Simulation summary

compound & symmetry & case & functional & strain energy per atom [meV per atom] & uniaxial stress (+ tensile, − compressive) [GPa] \\
\hline
CoPt2Ni & Cm & -1.5% uniaxial strain along [100] & PET-OMat-S (machine-learned potential) & 2.338 & -3.786 \\